Q: What does DFT-r2SCAN give for Cu3Ag3Sn2 (space group Pmm2) (1/1 superlattice)?
A: The ρ_calc is 9.414 g/cm3, the mean nearest-neighbour distance is 2.757 Å, the unit cell dimension a is 4.507 Å, the b-axis length is 5.884 Å, the lattice constant c is 4.999 Å and the average distance from Cu to its 12 nearest neighbors is 2.850 Å.

Q: What does DFT-r2SCAN give for NbPt3 (space group I4/mmm)?
A: The ρ_calc is 18.00 g/cm3, the mean nearest-neighbour distance is 2.788 Å, the unit cell dimension a is 3.943 Å, the lattice constant c is 8.046 Å and the average distance from Pt to its 12 nearest neighbors is 2.807 Å.